Calculated properties

LaAgZn2 (Fm-3m), neutral Zn vacancy, 32-atom cell, from the pure elements
functional: vdW-DF3-opt2
remark: doubtful: it includes the strain energy of another functional's geometry
E_form: 0.68 eV

Pt3Pd2Zn4 (P-3m1), (0001) surface, 8.0 Å film
functional: PBEsol
E_vac − E_F: 5.08 eV

K2AuCoO4 (Amm2, #38), (010) slab, 6.6 Å thick film
functional: HISS
E_vac − E_CBM: 1.89 eV

CoPSe (P213), neutral Co-on-P antisite, 48-atom cell
functional: DD-r²SCANH
calculated widest gap in the density of states around E_F: 1.319 eV
calculated occupied-unoccupied gap: 1.319 eV

MoMnInC (P-3m1), Fe substituting for Mn, 1 in 8
functional: r²SCAN+rVV10
density of states within about 0.4 eV of the Fermi energy: 0.482 states/eV per atom
spin polarisation of the electronic states near the Fermi level: -17.57 %
net magnetic moment of the simulation cell (spin only): 19.03 μB
maximum atom-resolved spin moment: 2.711 μB

Nb7V (I4/mmm, #139), Cr_{V} defect, 1/4 substitution
functional: r²SCAN
substitutional energy: 0.48 eV

C11b Ti2Pd
functional: GAM
density of states within about 0.4 eV of the Fermi energy: 0.845 states/eV per atom

Tl2S2Te (Cmc21, #36), (110) slab, 5.9 Å thick film
functional: r²SCAN
E_vac − E_CBM: 2.85 eV

NbNi2Si2 (I4/mmm, #139), (100) slab, 7.2 Å thick film
functional: r²SCAN
density of states within about 0.2 eV of the Fermi energy: 0.755 states/eV per atom

LiRaAgAs2 (I-4m2, #119), Pb_{As} defect, 1/10 substitution
functional: r²SCAN+SOC
remark: doubtful: it includes the strain energy of another functional's geometry
substitutional energy: 0.98 eV

Ag5Al (P4/mmm, #123), Al_{Ag} (q = 0) defect (site 3 of 3), 24-atom supercell
functional: HSE06
density of states within about 0.4 eV of the Fermi energy: 0.221 states/eV per atom

CaYO4 (Cm, #8)
functional: r²SCAN
lattice parameter a: 6.659 Å
cell parameter along the b axis: 3.779 Å
length of lattice vector c: 6.466 Å
crystal density: 3.966 g cm⁻³
mean NN distance: 1.926 Å
conventional-cell β: 96.81 °

Sr3MgV2O9 (P-3m1, #164), Si_{V} defect, 1/6 substitution
functional: PBEsol
net magnetic moment of the simulation cell (spin only): 1 μB
maximum atom-resolved spin moment: 0.113 μB

HfCo6Ge4Si2 (P312, #149)
functional: HISS
remark: doubtful: the cells may differ in a second way, such as a distortion that only some of them made, so their differences needn't come from the stated change
density of states within about 0.4 eV of the Fermi energy: 0.286 states/eV per atom

SrPt5Sb (P-1, #2), Sb_{Pt} (q = 0) defect (site 2 of 5), 42-atom supercell
functional: r²SCAN+SOC
density of states within about 0.4 eV of the Fermi energy: 0.577 states/eV per atom

breathing pyrochlore CuGaCr4S8, Cr_{i} (q = 0) defect, 28-atom supercell
functional: PBEsol
remark: not the ground state; doubtful: the moment doesn't fit the electron count, so bands are partly filled on this k-mesh
density of states within about 0.4 eV of the Fermi energy: 0.269 states/eV per atom
spin polarisation of the electronic states near the Fermi level: -8.92 %
net magnetic moment of the simulation cell (spin only): 27.04 μB
maximum atom-resolved spin moment: 3.178 μB